DFT results

silicon (Si) (C2/m, No. 12), (110) surface, 10.8 Å film, hydrogen-capped | HSE06 | calculated minimum direct band gap: 2.764 eV | γ (relative to bulk and molecular H₂): 0.058 J/m^2 [measured: bulk Si (Fd-3m): smallest direct gap 3.4 eV (298 K, at Γ)]
ordered Sc₀.₇₅Ga₀.₂₅N (C2/m, No. 12), (010) surface, 4.7 Å film | PBEsol | specific surface energy: 2.85 J/m^2
TiHf2C2N (P3m1), neutral Ti vacancy, 24-atom cell | PBEsol+DMFT | maximum long-time d-shell magnetic moment in the paramagnetic phase: 0.000 μB | largest instantaneous d-shell moment m_inst: 1.454 μB
Ta₂Al (I4₁/amd, No. 141), (001) surface, 12.9 Å film | HSE06 | calculated bandgap energy: 0.00 eV [measured: bulk Ta2Al (P42/mnm): band gap 0 eV (metallic, no gap)]
Pb₃Sn₂S₃Se₂ (Cm, No. 8), arsenic-on-selenium substitution (As_Se) (next to 6 Pb), 1 in 6 | HSE06 (remark: doubtful: it includes the strain energy of another functional's geometry) | ΔE_sub: 1.54 eV
MoPt₃Cu₂ (P4/mmm, No. 123), (101) surface, 10.7 Å film | OFR2 | WF: 4.99 eV
Nb₄SiBi₂ (I4/mcm, No. 140), (101) surface, 11.1 Å film | HSE12s | DOS near E_F (about ±0.2 eV): 0.579 states/eV per atom
NbIr, (001) film, about 10 Å thick, with Ta for the outermost Nb | HSE06 | WF: 4.30 eV
LaPd₃RhHg (R3m, No. 160) | HSE06 | calculated bandgap energy: 0.00 eV
lanthanum aluminate (LaAlO₃) (Imma, No. 74), germanium-on-aluminum substitution (Ge_Al), 12.5% Ge | r2SCAN | lattice parameter a: 5.380 Å | lattice parameter b: 7.558 Å | unit-cell parameter c: 5.383 Å | average nearest-neighbor distance at the 6-coordinate dopant site: 1.880 Å | volume change per atom: 0.352 %
ZrSn₃Se₈ (P1̄, No. 2), chromium-on-tin substitution (Cr_Sn) (site 1 of 2), 1 in 6 | r²SCAN+rVV10 | lattice parameter a: 3.800 Å | lattice parameter b: 6.642 Å | unit-cell parameter c: 12.55 Å | average nearest-neighbor distance at the 6-coordinate dopant site: 2.563 Å | volume change per atom: -3.676 %
CaZnGe (P63/mmc) | r²SCAN+SOC | DOS near E_F (about ±0.4 eV): 0.229 states/eV per atom
KTlS (P21/m), (100) surface, 5.6 Å film | HSE06 | specific surface energy: 0.16 J/m^2
ScGaAlN₃ (Cmc2₁, No. 36), neutral scandium monovacancy (V_Sc), 24-atom cell, from the pure elements | TPSS (remark: doubtful: it includes the strain energy of another functional's geometry) | defect formation enthalpy ΔH_f: 8.66 eV
EuZnSbF, (100)-cut slab, about 8 Å thick, with As for the outermost Sb | r2SCAN | VBM depth below vacuum: 2.56 eV
CaLa₂Ni₄Ga₂ (C2/m, No. 12) | MS-B86bl | DOS near E_F (about ±0.2 eV): 0.620 states/eV per atom
Sr2Au2Ge3 (P21/m), Zn substituting for Ge (9-fold site), 1 in 12 | SevenNet-l3i5 (machine-learned potential) | ΔE_sub: -0.01 eV
CsCo2Se2 (I4/mmm), Te substituting for Se, 1 in 10 | BEEF-vdW | DOS near E_F (about ±0.4 eV): 0.828 states/eV per atom | spin polarization around the Fermi energy: 23.99 % | total magnetic moment per cell: 9.35 μB | maximum spin magnetic moment on a single atom: 0.842 μB
Pb₄HgSe₅ (C2/m, No. 12) | r2SCAN | enthalpy of formation: -0.55 eV/atom
ordered BaSn₀.₂₅Si₀.₅Ge₂.₂₅ (Cm, No. 8) | PBEsol | calculated bandgap energy: 0.00 eV
BiSbOS₂ (Cmme, No. 67) | DD-RSH-CAM | calculated largest energy gap near the Fermi level: 0.269 eV | calculated HOMO-LUMO gap: 0.269 eV
Pd₈AuSn₆ (R3̄, No. 148), (101̄1) surface, 12.4 Å film | r2SCAN (remark: doubtful: it includes the strain energy of another functional's geometry) | specific surface energy: 1.09 J/m^2
SrZnGa (Imm2) | HISS | DOS near E_F (about ±0.4 eV): 0.330 states/eV per atom
Mn3FeP2 (Pm), Cr substituting for Fe, 1 in 4 | r2SCAN (remark: doubtful) | ΔE_sub: 0.12 eV